compound, system, method, remark, result
otherwise H-terminated Si(110), "band of the rock of SiH3 bonded to Si (2 modes per cell) at the reacting site after the step Si2H6(g) → Si2H5* + H* (at two bonded surface atoms (bare Si and bare Si)), 1.3 nm² cell", r2SCAN+rVV10, the product may have lower forms, harmonic wavenumber of the band's lowest mode 506 cm-1; harmonic wavenumber of the band's highest mode 519 cm-1; harmonic wavenumber (as seen by a field normal to the surface) 506 cm-1; harmonic wavenumber (as seen by a field parallel to the surface) 513 cm-1
OH-terminated α-cristobalite SiO2(101) with 4.9 single Si-OH groups per nm², "band of the antisymmetric deformation of CH3 bonded to N (mixed with the antisymmetric deformation of CH3 bonded to C; 4 modes per cell) at the reacting site after the step O-H* + Mo(NtBu)2(NMe2)2 → O-Mo(NtBu)2(NMe2)* + HNMe2, 1.6 nm² cell", r2SCAN+rVV10, such values missed their lab check in r2SCAN+rVV10; the product may have lower forms, harmonic wavenumber of the band's lowest mode 1458 cm-1; harmonic wavenumber of the band's highest mode 1495 cm-1